First-principles data

Task: estimate the r2SCAN+rVV10 result for bis(cyclopentadienyl)ruthenium adsorbed on Si0.5Ge0.5(100)-(2×1), with one H on each dimer atom (1.22 nm² cell) (remark: one random arrangement of the alloy).
Answer: minimum Ru(molecule)–H(surface) distance 3.18 Å

Task: estimate the r2SCAN+rVV10 result for (2,4-dimethylpentadienyl)(ethylcyclopentadienyl)ruthenium adsorbed on amorphous WO3 with 4.1 OH per nm² (a model of tungsten's native oxide) (1.46 nm² cell) (remark: one patch of a glass that a learned potential made).
Answer: minimum Ru(molecule)–H(surface) distance 2.22 Å and adsorbate net charge from Bader analysis 0.19 e